We ran DFT (r2SCAN) on a boron interstitial in TcPt8 [I4/mmm] and found that its binding energy of one added B atom is 0.04 eV, its volume that one added B atom takes up is 10.1 Å³ and its change of the cell's net moment with one B atom added is 0.37 μB.